When a neutral Cu-on-Pt antisite in PtCu2Al (space group P4/mmm) (32-atom cell, from the pure elements) is calculated with rMS-RPBEl (remark: doubtful: it includes the strain energy of another functional's geometry), the formation energy E_f is 1.4 eV.

We ran DFT-r2SCAN on Cl_S (site 2 of 3) in Zn6S3Se2Te (space group Cm) (sublattice concentration 1/9) and found that its lattice constant a is 14.81 Å, its unit cell dimension b is 4.001 Å, its unit-cell edge length c is 9.471 Å, its mean distance between the dopant and its 4 nearest neighbours is 2.624 Å and its ΔV/V (per-atom volumes) is 2.162 %.

When Sn3O4 (space group P2_1/c) is calculated with r2SCAN+rVV10, the lattice constant a is 8.126 Å, the unit cell dimension b is 4.846 Å, the unit-cell edge length c is 5.762 Å, the mass density is 6.171 g/cm³, the mean nearest-neighbour distance is 2.070 Å and the lattice angle β of the conventional cell is 94.82 °.

We ran DFT-r2SCAN on Ni_Pd (site 1 of 4) in Pd9Al2Bi (space group P4/mmm) (sublattice concentration 1/36) and found that its lattice constant a is 3.950 Å, its unit-cell edge length c is 11.77 Å, its mean distance between the dopant and its 12 nearest neighbours is 2.838 Å and its ΔV/V (per-atom volumes) is -0.611 %.

When CsCuAs (space group C2/m) is calculated with DFT-r2SCAN, the ΔH_f is -0.4 eV/atom.

We ran DFT-PBEsol on As_Se (site 1 of 2) in a sheet of In2SSe2 (sublattice concentration 1/8) (remark: doubtful) and found that its electron affinity is 5.4 eV.

We ran r2SCAN+SOC on the (010) surface of Y2RhSn (space group P21/m) (5.8 Å film) (remark: doubtful: it includes the strain energy of another functional's geometry) and found that its surface energy γ is 1.2 J m-2.

When In_Ag (6-fold site) in BaAg2Bi2 (space group P-1) (sublattice concentration 1/12) is calculated with DFT-r2SCAN, the lattice constant a is 4.940 Å, the unit cell dimension b is 4.984 Å, the unit-cell edge length c is 12.08 Å, the mean distance between the dopant and its 6 nearest neighbours is 3.079 Å and the ΔV/V (per-atom volumes) is 1.068 %.

When the (1 0 0) face of SrCu2SiS4 (space group I-42m) (d_slab = 6.1 Å) is calculated with HSE03, the electron affinity is 3.3 eV.

When Bi_Te (q = 0) (next to 2 Bi and 1 Sb) in a sheet of Bi2Sb2S3Te3 (20-atom host supercell) is calculated with DFT-PBEsol (remark: doubtful), the workfunction is 5.1 eV.

When CaNbIr2Al (space group F222) is calculated with PBEsol+SOC, the theoretical electronic band gap is 0.0 eV.

We ran DFT-PBEsol on the (0 1 0) face of Y4AlCl5 (space group C2/m) (d_slab = 3.7 Å) and found that its electron affinity is 3.0 eV.

When a neutral As vacancy in Ca2AsH (space group Cmcm) (32-atom cell, from the pure elements) is calculated with optB88-vdW (remark: doubtful: it includes the strain energy of another functional's geometry), the formation energy E_f is 4.6 eV.

We ran PBEsol+DMFT on a neutral Fe-on-Mn antisite in ScMnFe4 (space group F-43m) (24-atom cell) and found that its largest long-lived d-shell local moment in the paramagnetic state is 3.716 μB and its largest equal-time local magnetic moment of any d shell is 3.839 μB.

When v_Se (q = 0) (site 3 of 6) in a sheet of ordered InSe0.75S0.25 (32-atom supercell, referenced to the pure elements) is calculated with MACE-MPA-0 (machine-learned potential), the formation energy E_f is 2.2 eV.

When the (1 1 0) face of SnCoGe (space group F-43m) (d_slab = 10.4 Å) is calculated with DFT-r2SCAN, the surface energy γ is 1.0 J m-2.

When Sr2Zn2GeSn (space group P-6m2) is calculated with MACE-MPA-0 (machine-learned potential), the ΔH_f is -0.5 eV/atom.

We ran SevenNet-0 (machine-learned potential) on AgZnPO4 (space group I-4) and found that its lowest ω_opt(Γ) (< 0 if imaginary) is 61.57 1/cm.

When the (11-20) face of Li2BaCaP2 (space group P-3m1) (d_slab = 8.8 Å) is calculated with DFT-r2SCAN, the electron affinity is 1.8 eV.

We ran DFT-PBEsol on TaTi3Ru2Rh2Co4Al4 (space group Fmm2) and found that its mean separation ⟨d⟩ between tantalum and its 8 closest neighbors is 2.583 Å.

We ran PET-OMAD-S (machine-learned potential) on Ti3MoCu2 (space group P4/mmm) and found that its ΔH_f is -0.1 eV/atom.

When the (1 0 0) face of CdS (space group P4_2/mnm) (d_slab = 10.6 Å) is calculated with DFT-r2SCAN, the surface energy γ is 0.3 J m-2.

We ran DFT-r2SCAN on VSn3S6Se2 (space group Cm) and found that its largest local spin magnetic moment μ_spin is 1.079 μB.

We ran DFT-PBEsol on Ba_Ca (q = 0) in Ba3CaMg (space group Cmcm) (30-atom supercell, referenced to the pure elements) and found that its formation energy E_f is 0.1 eV.

When Cr_Mo in Ti3Mo2Ni (space group P4/mmm) (sublattice concentration 1/8) is calculated with DFT-PBEsol, the DOS within ~0.4 eV of E_F is 1.086 states/eV per atom, the electron spin polarization in an energy window around E_F is -2.72 %, the total spin moment per cell is 0.904 μB and the largest local spin magnetic moment μ_spin is 0.872 μB.

We ran r2SCAN+rVV10 on NiNb2S6 (space group C2/m) and found that its lattice constant a is 11.91 Å, its unit cell dimension b is 3.281 Å, its unit-cell edge length c is 9.877 Å, its mass density is 4.248 g/cm³, its mean nearest-neighbour distance is 2.318 Å and its lattice angle β of the conventional cell is 117.8 °.

When Hf2RuRh (space group Fm-3m) is calculated with DFT-r2SCAN, the lattice constant a is 6.480 Å, the mass density is 13.70 g/cm³, the mean nearest-neighbour distance is 2.806 Å and the separation of the closest pair of atoms is 2.806 Å.

When the (1 1 0) face of MgMnF4 (space group C2/c) (d_slab = 9.2 Å) is calculated with HISS, the magnetic moment is 0.8 μB/atom.

When La3PAs2 (space group Immm) is calculated with SevenNet-l3i5 (machine-learned potential) (remark: without LO-TO splitting), the top zone-centre optical mode is 201 1/cm.

We ran HSE12s on the (10-10) face of RuB (space group P6_3/mmc) (d_slab = 7.4 Å) and found that its DOS within ~0.2 eV of E_F is 0.353 states/eV per atom.

We ran vdW-DF2 on the (1 0 0) face of ordered In0.8Ga0.2P (space group I-4m2) (d_slab = 6.1 Å) and found that its electron affinity is 4.9 eV.

When Si_Ge (site 1 of 2) in ZrTiGe2O8 (space group P2) (sublattice concentration 1/4) is calculated with DFT-PBEsol, the theoretical largest spacing between adjacent energy levels near the Fermi level is 2.707 eV and the theoretical E_LUMO − E_HOMO is 2.707 eV.